Simulation summary

DFT-PBEsol gives wolframite-type NiMoO4 (+0.8% uniaxial strain parallel to [010]) a volume of 10 A^3/atom.
DFT-r2SCAN predicts that VTi2Si3C6 (space group P3m1) (at 6 GPa) has a near-Fermi-level density of states (DOS, window half-width ≈ 0.4 eV) of 0.269 states/eV per atom.
MACE-MPA-0 (machine-learned potential) gives YSc2AlN4 (space group C2/m) (+1% biaxial strain in the (010) plane) a strain energy Es of 2.845 meV per atom and a ⟨σ∥⟩ (tension positive) of 3.840 GPa.
DFT-HSE06 predicts that hexagonal TiNiGe (titanium nickel germanide) (space group #187) has a near-Fermi-level density of states (DOS, window half-width ≈ 0.2 eV) of 0.413 states/eV per atom, an average band velocity magnitude at EF of 4.602 10⁵ m/s, an arithmetic mean of the Voigt and Reuss shear moduli of 84.00 GPa, an E_Hill of 216.7 GPa, a C11 of 324.4 GPa and a C12 of 137.1 GPa.
LDA (VWN) gives orthorhombic intermetallic YCu (space group #63) (lattice parameters set to YAu values) a calculated band gap of 0.0 eV. In experiments on unstrained YCu (B2 (CsCl type), Pm-3m), the band gap is 0 eV (a metal, no gap).
HSE06+D3 gives monoclinic ZrTeSe4 (space group #12) (-1.5% (100) biaxial strain) a calculated band gap of 1.0 eV.
PET-OMat-S (machine-learned potential) gives trigonal TiNbC (titanium niobium carbide) (space group #164) (ordered P-3m1 structure with 12% unlike-atom pairs) a volume of 14 A^3/atom.
MACE-MPA-0 (machine-learned potential) predicts that tetragonal intermetallic Ni3Au (space group #139) has a volume of 13 A^3/atom.
DFT (LDA) predicts that trigonal intermetallic Co2Ni (space group #164) has a near-Fermi-level density of states (DOS, window half-width ≈ 0.2 eV) of 0.965 states/eV per atom, an average band velocity magnitude at EF of 3.279 10⁵ m/s, a spin polarisation near the Fermi level of -64.60 % and a largest local magnetic moment (spin contribution) of 1.593 μ_B.
DFT-PBEsol gives orthorhombic intermetallic TaMoPt4 (space group #47) a volume of 15 A^3/atom.
TPSS gives orthorhombic InTaO4 (indium tantalum oxide) (space group #63) (-2.4% (001) biaxial strain) a me* of 0.57 m0.
HSE06+D3 gives monoclinic In3GaTeSe2S (space group #8) (ordered Cm structure with 0% unlike-atom pairs) a relative energy vs. Pm ordering of 14.02 meV per atom.